Computed values

[harmonic transition-state theory on r2SCAN+rVV10//rev-vdW-DF2] transfer of the N(CH3)2 ligand from adsorbed Mo(N(CH3)2) to the Mo(111) surface, giving Mo* and N(CH3)2* (remark: the same calculation in rev-vdW-DF2 missed its lab check on barriers): log10 of the forward rate constant in s⁻¹ (200 °C) = 1.8, log10 of the forward rate constant in s⁻¹ (300 °C) = 3.7, log10 of the forward rate constant in s⁻¹ (400 °C) = 5.1, log10 of the backward rate constant in s⁻¹ (300 °C, per site at unit coverages) = 5.2
[harmonic transition-state theory on RPBE//rev-vdW-DF2] the reaction CH3CH(CH3)OH* → CH3CH(CH3)O* + H* on Ru(0001): log10 of the forward rate constant in s⁻¹ (200 °C) = 5.9, log10 of the forward rate constant in s⁻¹ (300 °C) = 7.1, log10 of the forward rate constant in s⁻¹ (400 °C) = 7.9, log10 of the backward rate constant in s⁻¹ (300 °C, per site at unit coverages) = 2.3, log10 of the reaction probability per collision from the gas (300 °C) = -9.6